Calculated properties

conversion of adsorbed CH3OH to adsorbed CH2OH plus adsorbed hydrogen on Ru(10-15) covered beforehand by 0.6 p-cymene per nm², 1.69 nm² cell, cymene: p-cymene by harmonic transition-state theory on rev-vdW-DF2 (remark: this method missed its lab check on clean surfaces' barriers; the search may have missed a lower arrangement of the layer) => log₁₀ of the forward rate constant kf (s⁻¹) at 200 °C 9.7, log₁₀ of the forward rate constant kf (s⁻¹) at 300 °C 10.1, log₁₀ of the forward rate constant kf (s⁻¹) at 400 °C 10.4, log10 of the backward rate constant in site⁻¹ s⁻¹ at 300 °C and unit coverages 4.4
CH3CH2OH* → CH3CH2O* + H* on Rh(111) precovered with 9.9 F/nm², in-plane cell area 1.01 nm² by harmonic transition-state theory on r2SCAN+rVV10//rev-vdW-DF2 (remark: the same calculation in rev-vdW-DF2 missed its lab check on clean surfaces' barriers; the barrier may be too high, as the path starts above the reactants' lowest state; the slab's lower magnetic state isn't used) => log₁₀ of the forward rate constant kf (s⁻¹) at 200 °C -7.0, log₁₀ of the forward rate constant kf (s⁻¹) at 300 °C -3.4, log₁₀ of the forward rate constant kf (s⁻¹) at 400 °C -0.9, log10 of the backward rate constant in site⁻¹ s⁻¹ at 300 °C and unit coverages 2.4, log10 of the reactive sticking coefficient at 300 °C, neglecting site blocking by the layer -5.3
reaction IrCp(CO)2* → Ir(cyclo[CCHCHCHCH])(CO)2* + H* on Ir(211) precovered with 7.7 CO per nm², in-plane cell area 1.82 nm² by harmonic transition-state theory on r2SCAN+rVV10//rev-vdW-DF2 (remark: the same calculation in rev-vdW-DF2 missed its lab check on clean surfaces' barriers; an adsorbate's ring lies on the surface, and has nearly left its metal; an adsorbed state may be short-lived; may be too fast, as any rise to the separated fragments isn't counted) => log₁₀ of the forward rate constant kf (s⁻¹) at 200 °C 4.5, log₁₀ of the forward rate constant kf (s⁻¹) at 300 °C 6.1, log₁₀ of the forward rate constant kf (s⁻¹) at 400 °C 7.2
Zn(C2H5)2(a) → Zn(C2H5)(a) + C2H5(a) on fluorine-precovered molybdenum (110) at 10.7 F nm⁻², in-plane cell area 1.12 nm² by harmonic transition-state theory on RPBE//rev-vdW-DF2 (remark: the layer rearranges into a higher form than its reference, and a lower one may exist; an adsorbed state may be short-lived; the layer has a lower arrangement that the search missed; no saddle, as the path falls straight to the products; may be too fast, as any rise to the separated fragments isn't counted) => log₁₀ of the forward rate constant kf (s⁻¹) at 200 °C 8.4, log₁₀ of the forward rate constant kf (s⁻¹) at 300 °C 9.0, log₁₀ of the forward rate constant kf (s⁻¹) at 400 °C 9.5
the reaction MoO2Br2* → MoOBr2* + O* on Mo/Si-terminated tetragonal MoSi2(110) by harmonic transition-state theory on r2SCAN+rVV10//rev-vdW-DF2 (remark: the same calculation in rev-vdW-DF2 missed its lab check on barriers; it probably has a faster way to split; no saddle, as the path falls straight to the products) => log₁₀ of the forward rate constant kf (s⁻¹) at 200 °C 12.1, log₁₀ of the forward rate constant kf (s⁻¹) at 300 °C 12.2, log₁₀ of the forward rate constant kf (s⁻¹) at 400 °C 12.3, log10 of the backward rate constant in site⁻¹ s⁻¹ at 300 °C and unit coverages 8.4, log10 of the reaction probability per gas-surface collision at 300 °C 0.0
reaction Cu(hfac)* → Cu* + hfac* on Al/Cu-terminated η2-CuAl(001) (axes b < c < a), hfac: hexafluoroacetylacetonate by harmonic transition-state theory on r2SCAN+rVV10//rev-vdW-DF2 (remark: the same calculation in rev-vdW-DF2 missed its lab check on barriers) => log₁₀ of the forward rate constant kf (s⁻¹) at 200 °C 0.6, log₁₀ of the forward rate constant kf (s⁻¹) at 300 °C 2.8, log₁₀ of the forward rate constant kf (s⁻¹) at 400 °C 4.3, log10 of the backward rate constant in site⁻¹ s⁻¹ at 300 °C and unit coverages 6.4
reaction NiH(tmeda)Cl* + H* → Ni(tmeda)Cl* + H2* on Al-terminated Ni2Al3(10-11), tmeda: tetramethylethylenediamine by harmonic transition-state theory on r2SCAN+rVV10//rev-vdW-DF2 (remark: the same calculation in rev-vdW-DF2 missed its lab check on barriers) => log10 of the forward rate constant in s⁻¹ at 200 °C, per site at unit coverages -1.9, log10 of the forward rate constant in s⁻¹ at 300 °C, per site at unit coverages 0.8, log10 of the forward rate constant in s⁻¹ at 400 °C, per site at unit coverages 2.7, log10 of the backward rate constant in site⁻¹ s⁻¹ at 300 °C and unit coverages 5.6